θ-dinickel silicide | r2SCAN | plasma frequency: 5.53 eV | rms Fermi velocity ⟨v_F²⟩^(1/2): 4.68 ×10⁵ m/s | ρλ: 8.19 ×10⁻¹⁶ Ω m² | lowest free-carrier plasma energy: 4.66 eV | largest principal value of ω$_p$: 5.92 eV | resistivity × MFP along the best axis: 7.45 ×10⁻¹⁶ Ω m²; vs measured: Ni2Si (Pnma): plasma energy = 2.4 eV (optical)
Mn2CeB6 in Immm | r2SCAN | plasma frequency: 2.23 eV | rms Fermi velocity ⟨v_F²⟩^(1/2): 2.23 ×10⁵ m/s | ρλ: 23.5 ×10⁻¹⁶ Ω m² | lowest free-carrier plasma energy: 1.96 eV | largest principal value of ω$_p$: 2.50 eV | resistivity × MFP along the best axis: 17.9 ×10⁻¹⁶ Ω m²
Ca$_2$MgCu$_4$Ge$_3$ in P-4m2 | r2SCAN | plasma frequency: 4.98 eV | rms Fermi velocity ⟨v_F²⟩^(1/2): 6.49 ×10⁵ m/s | ρλ: 13.7 ×10⁻¹⁶ Ω m² | lowest free-carrier plasma energy: 4.87 eV | largest principal value of ω$_p$: 5.04 eV | resistivity × MFP along the best axis: 13.2 ×10⁻¹⁶ Ω m²
BaNi$_3$Sn$_2$ in P6$_3$/mmc | r2SCAN | plasma frequency: 4.25 eV | rms Fermi velocity ⟨v_F²⟩^(1/2): 4.81 ×10⁵ m/s | ρλ: 14.1 ×10⁻¹⁶ Ω m² | lowest free-carrier plasma energy: 2.56 eV | largest principal value of ω$_p$: 4.88 eV | resistivity × MFP along the best axis: 10.9 ×10⁻¹⁶ Ω m²
YTaFe$_2$ in P4/mmm | r2SCAN | plasma frequency: 3.94 eV | rms Fermi velocity ⟨v_F²⟩^(1/2): 3.42 ×10⁵ m/s | ρλ: 13.1 ×10⁻¹⁶ Ω m² | lowest free-carrier plasma energy: 2.97 eV | largest principal value of ω$_p$: 4.35 eV | resistivity × MFP along the best axis: 11.2 ×10⁻¹⁶ Ω m²
LaMgB in Cmcm | r2SCAN | plasma frequency: 4.49 eV | rms Fermi velocity ⟨v_F²⟩^(1/2): 5.44 ×10⁵ m/s | ρλ: 14.6 ×10⁻¹⁶ Ω m² | lowest free-carrier plasma energy: 3.02 eV | largest principal value of ω$_p$: 6.16 eV | resistivity × MFP along the best axis: 8.15 ×10⁻¹⁶ Ω m²
Er$_6$MnBi$_2$ in P-62m | r²SCAN+rVV10 | plasma frequency: 1.61 eV | rms Fermi velocity ⟨v_F²⟩^(1/2): 2.70 ×10⁵ m/s | ρλ: 57.2 ×10⁻¹⁶ Ω m² | lowest free-carrier plasma energy: 1.30 eV | largest principal value of ω$_p$: 2.09 eV | resistivity × MFP along the best axis: 37.0 ×10⁻¹⁶ Ω m²
BaMg$_2$Ru$_2$O$_7$ in I4/mmm | r2SCAN | plasma frequency: 2.94 eV | rms Fermi velocity ⟨v_F²⟩^(1/2): 4.98 ×10⁵ m/s | ρλ: 28.9 ×10⁻¹⁶ Ω m² | lowest free-carrier plasma energy: 0.05 eV | largest principal value of ω$_p$: 3.60 eV | resistivity × MFP along the best axis: 19.3 ×10⁻¹⁶ Ω m²